{"compound": "SiH3F(ads) → SiH2F(ads) + H(ads) on the Mo(110) surface", "method": "rev-vdW-DF2", "remark": "not checked against measurements", "ΔE_rxn (species adsorbed separately) [eV]": -0.36}
{"compound": "bare (110) face of tungsten", "system": "reaction Ru(EtCp)2 → C14H17Ru* + H* (by C-H scission; Ru(EtCp)2 = bis(ethylcyclopentadienyl)ruthenium) at a full inhibitor layer of 3-hexyne (bound by hexyne → C6H9* + ½ H2; 3.4 per nm²), 1.48 nm² surface unit cell", "method": "rev-vdW-DF2//r²SCAN+rVV10", "remark": "not checked against measurements", "ΔE_r for forming the adsorbed products from the non-interacting reactants [eV]": 0.87}
{"compound": "conversion of surface-bound IrCl(CO)3 and Si(CH3)3 into surface-bound Ir(CO)3 and SiCl(CH3)3 on Ir(111)", "method": "optB88-vdW//rev-vdW-DF2", "remark": "this method puts whole depositions too far uphill", "ΔE_rxn (species adsorbed separately) [eV]": 0.47}
{"compound": "dissociation of adsorbed N2H4 into 2 adsorbed NH2 on Ru(0001) at an acac precoverage of 1.9 nm⁻²", "system": "1.59 nm² cell, acac: acetylacetonate", "method": "RPBE//rev-vdW-DF2", "remark": "not checked against measurements", "ΔE_rxn (species adsorbed separately) [eV]": -0.56}
{"compound": "the reaction AlH3* → AlH2* + H* on Al-terminated Al3Ta(110)", "method": "rev-vdW-DF2", "remark": "this method puts whole depositions too far uphill", "ΔE_rxn (species adsorbed separately) [eV]": 0.69}
{"compound": "hydroxylated (101) surface of α-cristobalite SiO2, 4.9 OH nm⁻², all single silanols", "system": "reaction O-Hf(C5H5)(NMe2)2* + H → O-Hf(C5H5)(NMe2)* + HNMe2 (ligand's removal by a hydrogen atom; following O-H* + HfCp(NMe2)3 → O-Hf(C5H5)(NMe2)2* + HNMe2; the grafted Hf is bonded to one O of the surface), surface cell area 1.63 nm²", "method": "ωB97M-V//r²SCAN+rVV10", "remark": "not checked against measurements", "energy change from the separated reactants to the separated products, at the energetically preferred site found [eV]": -0.27}
{"compound": "reaction RhF* → Rh* + F* on Rh(111) precovered with 9.9 AlF per nm²", "system": "1.01 nm² surface supercell", "method": "rev-vdW-DF2", "remark": "this method puts whole depositions too far uphill; the layer rearranges into a higher form than its reference, and a lower one may exist; an adsorbed state may be short-lived", "ΔE_rxn (species adsorbed separately) [eV]": 0.88}
{"compound": "amorphous Al2O3 with 7.2 OH per nm²", "system": "reaction MoO2Br2 → MoO2Br* + Br* at a full inhibitor layer of acetylacetone (enol) (bound by Hacac + OH* → C5H7O2* + H2O; 3.6 per nm²), less one molecule per cell,, 1.11 nm² cell", "method": "HSE06-D3(BJ)//r²SCAN+rVV10", "remark": "not checked against measurements; a product has no bond to the surface, and might desorb; one patch of a glass that a learned potential made; the slab has a lower form", "ΔE_r for forming the adsorbed products from the non-interacting reactants [eV]": -1.37}
{"compound": "reaction Co(iPr-dad)2* → Co(CH3CH(CH3)NCHCNCH(CH3)CH3)(iPr-dad)* + H* on Si-terminated CoSi2(111)", "system": "iPr-dad: 1,4-diisopropyl-1,4-diazabutadiene", "method": "rev-vdW-DF2", "remark": "this method puts whole depositions too far uphill; close to its periodic image, so may depend on the cell's size", "ΔE_rxn (species adsorbed separately) [eV]": -2.63}
{"compound": "CH2CH* dissociation to CH2C* + H* on Si-terminated IrSi(011) (cell axes ordered b < a < c)", "method": "rev-vdW-DF2", "remark": "not checked against measurements", "ΔE_rxn (species adsorbed separately) [eV]": 0.42}
{"compound": "otherwise uncovered silicon (001) surface with 2×1 periodicity", "system": "reaction Ga(CH3)2* → GaCH3* + CH3* (decomposition of an adsorbed fragment; the group's CH3 moves to a surface Si atom that is three or more bonds from its site, and its Ga atom bonds to a surface Si atom that is two bonds from its site) at the two atoms of one dimer (Si-Ga(CH3)2 and Si-CH3), surface cell area 2.36 nm²", "method": "r²SCAN+rVV10", "remark": "not checked against measurements", "reaction energy to the product, at the best site found [eV]": -1.54}
{"compound": "SiCl3F_ad → SiCl2F_ad + Cl_ad on RhSi(011) (MnP-type, Si-terminated, axes b < a < c)", "method": "RPBE//rev-vdW-DF2", "remark": "not checked against measurements", "ΔE_rxn (species adsorbed separately) [eV]": -0.91}
{"compound": "reaction HCl* + O* → OH* + Cl* on Al-terminated θ-CuAl2(001)", "method": "rev-vdW-DF2", "remark": "not checked against measurements", "ΔE_rxn (species adsorbed separately) [eV]": -0.77}
{"compound": "the reaction Al(CH3)2Cl2* → Al(CH3)2Cl* + Cl* on Al/Ni-terminated NiAl(110)", "method": "optB88-vdW//rev-vdW-DF2", "remark": "this method puts whole depositions too far uphill", "ΔE_rxn (species adsorbed separately) [eV]": 0.05}
{"compound": "Si0.5Ge0.5(100) (2×1) reconstruction with one F on each atom of the dimers", "system": "etch step F(g) → F (on the site's own Si), with the surface's Si-Si parted (the first reaction of F• near the Si-Ge back bond of (*Ge)(*Si)SiF2; once the site has reacted with 1 F2), initial bond lengths of one Si at the site: Si–F 1.59 and 1.59 Å, Si–Si 2.34 Å, Si–Ge 2.38 Å, 1.22 nm² surface cell", "method": "rev-vdW-DF2//r²SCAN+rVV10", "remark": "not checked against measurements; one random arrangement of the alloy", "energy of reaction, separated reactants to product [eV]": -4.12}
{"compound": "amorphous HfO2 surface bearing 6.7 OH groups per nm²", "system": "reaction O-H* + MoO2Cl2 → O-MoO2Cl* + HCl at a full inhibitor layer of acetylacetone (enol) (bound by Hacac + OH* → C5H7O2* + H2O; 3.3 per nm²), less one molecule per cell,, 1.19 nm² surface unit cell", "method": "r²SCAN+rVV10", "remark": "not checked against measurements; one patch of a glass that a learned potential made", "overall energy change of reaction from isolated reactants to isolated products [eV]": -0.34}